## Cu₄PtIr₃ [C2/m], Au atom occupying a Cu lattice site (Au_Cu) (next to 6 Cu and 6 Ir), 1 of 16 replaced
mBEEF results
density of states within about 0.4 eV of the Fermi level: 1.088 states/eV per atom

## Fe₃As [Pm-3m], (111) surface, 8.3 Å thick film
r²SCAN+rVV10 results
remark: doubtful
work function: 4.59 eV

## Mg₂Sr₆N [Fm-3m]
r²SCAN+SOC results
density of states within about 0.4 eV of the Fermi level: 0.896 states/eV per atom

## Ti3Zn2Ga [Cmmm], (100) surface, 7.9 Å film
r²SCAN+SOC results
remark: doubtful: it includes the strain energy of another functional's geometry
surface energy: 1.83 J/m²

## Ru₄WTi₃ [R-3m], (11-20) surface, 6.5 Å thick film
HSE12s results
remark: doubtful: it includes the strain energy of another functional's geometry
surface energy: 2.73 J/m²

## perovskite SrHfS3 [Pnma], (100) surface, 7.0 Å film
DFT-r2SCAN results
calculated smallest direct gap: 2.408 eV

## ordered Cd₀.₁₂₅Zn₀.₈₇₅S₀.₇₅Te₀.₂₅ [P3m1], neutral Zn self-interstitial (Znᵢ), 48-atom supercell, referenced to the pure elements
PET-OMat-S (machine-learned potential) results
defect formation energy: 2.09 eV

## PbGe₂Br₆, neutral Br monovacancy (V_Br) (next to 3 Ge) in a sheet, 27-atom supercell
HISS results
calculated widest gap near the Fermi level: 1.909 eV
largest spin moment on one atom: 0.240 μB

## GaSeS [P1], As atom occupying a Se lattice site (As_Se) (3-fold site), 25% As-doped
DFT-PBEsol results
remark: doubtful
change in volume per atom: 3.723 %

## PdTa₂S₆ [C2/m], W atom occupying a Ta lattice site (W_Ta), 1 of 6 replaced
MS1 results
density of states within about 0.4 eV of the Fermi level: 0.148 states/eV per atom

## Pt₂CaGeSi [P4/nmm], (100) surface, 10.6 Å thick film
DFT-r2SCAN results
mean distance to the nearest neighbour: 2.541 Å
distance between the film's outermost nuclei: 8.960 Å
shortest distance between two atoms: 2.350 Å

## GaPd₅Mg [P4/mmm], neutral antisite Mg on the Pd sublattice (Mg_Pd) (12-fold site), 28-atom supercell
DFT-r2SCAN results
density of states within about 0.4 eV of the Fermi level: 0.408 states/eV per atom

## Mn₂NbHf [P4/mmm], Zr atom occupying a Nb lattice site (Zr_Nb), 1 of 8 replaced
DFT-r2SCAN results
lattice constant a: 3.104 Å
lattice constant c: 6.233 Å
mean distance from the doped site to its 8 nearest neighbours: 2.693 Å
change in volume per atom: 0.894 %

## BiY₂Te [R-3m], I atom occupying a Te lattice site (I_Te), 1 of 7 replaced
DFT (LDA) results
remark: doubtful: it includes the strain energy of another functional's geometry
substitution energy: 0.85 eV

## GaSnCsF₆ [P1], neutral F self-interstitial (Fᵢ), 27-atom supercell
HISS results
remark: doubtful
calculated widest gap near the Fermi level: 2.635 eV

## LuB12 [Fm-3m], (001) surface, 7.4 Å film
DFT-r2SCAN results
density of states within about 0.2 eV of the Fermi level: 0.247 states/eV per atom

## InCu₂Ca [Pmma], neutral O in an interstitial position (Oᵢ), 32-atom supercell, referenced to the pure elements
DFT-PBEsol results
defect formation energy: -3.04 eV

## SnMo₂WS₈ [P3m1], neutral antisite S on the Mo sublattice (S_Mo) (site 1 of 2), 36-atom supercell, referenced to the pure elements
r²SCAN+rVV10 results
defect formation energy: 5.57 eV

## HgNa₄P₂ [R-3m], (11-20) surface, 12.4 Å thick film
DFT-PBEsol results
surface energy: 0.41 J/m²

## GaNi₂La₂ [Cmmm], (100) surface, 9.8 Å thick film
DFT-r2SCAN results
work function: 2.95 eV

## Al₂Ga₆NP₇ [Pm]
DFT (LDA) results
calculated widest gap near the Fermi level: 0.688 eV
calculated gap between filled and empty levels: 0.688 eV

## GaTi₂C MAX phase [P6₃/mmc], (11-20) surface, 7.6 Å thick film
r²SCAN+SOC results
remark: doubtful: it includes the strain energy of another functional's geometry
surface energy: 2.52 J/m²

## BaPtGe [P213], K substituting for Ba, 12.5% K
DFT-r2SCAN results
density of states within about 0.4 eV of the Fermi level: 0.343 states/eV per atom

## AlIrV₆ [Pm-3], neutral vanadium monovacancy (v_V), 32-atom supercell
DFT-HSE06 results
density of states within about 0.4 eV of the Fermi level: 0.646 states/eV per atom

## NbMo₂TiC₄ [C2/m], (010) surface, 7.7 Å thick film
DFT-r2SCAN results
work function: 3.94 eV

## Ni₂CoV₂Si₄ [P3m1], Zn atom occupying a Ni lattice site (Zn_Ni) (next to 2 Si and 6 V), 1 of 8 replaced
DFT-PBEsol results
lattice constant a: 3.673 Å
lattice constant c: 10.28 Å
mean distance from the doped site to its 8 nearest neighbours: 2.639 Å
change in volume per atom: 0.999 %

## Ti₂Al₂BaO₈ [P-3], neutral Ti monovacancy (V_Ti), 26-atom supercell, referenced to the pure elements
DFT-r2SCAN results
defect formation energy: 16.76 eV

## Co₂AsTe₂, Sn atom occupying an As lattice site (Sn_As) in a sheet, 1 of 7 replaced
mBEEF results
density of states within about 0.4 eV of the Fermi level: 0.373 states/eV per atom

## Pt₃Nb₂S₆Se₄ [P3m1], Ta atom occupying a Nb lattice site (Ta_Nb) (next to 6 S), 1 of 6 replaced
rVV10 results
density of states within about 0.4 eV of the Fermi level: 0.350 states/eV per atom

## ZnCdV2O7 [C2]
SCAN results
remark: doubtful
hole mass (harmonic mean over directions): 2.496 m_e

## CuCaAs [P-6m2], neutral Ca monovacancy (V_Ca), 24-atom supercell, referenced to the pure elements
DFT-r2SCAN results
defect formation energy: 3.43 eV

## ZnNaKSe₂, thin film exposing the (001) face, ~8 Å thick, indexed on the ordered crystal's axes, outermost Se replaced by S
HISS results
calculated band gap: 3.46 eV